DFT results

* slab model of the monoclinic Hf₀.₅Zr₀.₅O₂ (1̄11) surface (P21/c, free-standing, 6 cation layers), Hf and Zr in alternate planes, with 2 H2O taken up on each face, doped with 1 Sr for Hf and 1 O vacancy per 44 Å² cell, dopants in the second cation layer at the face with the higher vacuum level before doping: PBEsol on r²SCAN+rVV10 geometries (remark: the same calculation in r2SCAN+rVV10 missed its lab check) segregation energy from the film's middle (negative if favorable) -0.214 eV per Sr